Calculated properties

GFN1-xTB (tight binding) predicts that HfSi7C8 (space group Pm) has a conduction-band effective mass of 3.61 m_0. GGA-PBE gives PbZrO₃ (space group No. 99) (cell parameters taken from PbTiO₃) (remark: doubtful: it relaxed to a cell whose proportions differ from the given one's by over 8%) a calculated electronic band gap of 2.03 eV. GGA-PBE predicts that SnGeS₃Se (space group No. 46) (remark: doubtful: the gap is so narrow that the bands may be crossed or inverted) has a calculated lowest direct bandgap of 0.231 eV. HSE06 predicts that KLaHfO4 (space group P4/nmm) (on the lattice of KLaTiO4) has a calculated electronic band gap of 4.91 eV.